orthorhombic Bi2Pd4Hf3Sb2 in Fmm2, neutral Va_Pd, supercell size: 33 atoms, reference: pure elements | DFT-r2SCAN | defect formation energy: 1.92 eV
trigonal TaZrHfS6 in P312, neutral O_i, supercell size: 27 atoms, reference: pure elements | MACE-MPA-0 (machine-learned potential) (remark: doubtful: it includes the strain energy of another functional's geometry) | defect formation energy: -0.64 eV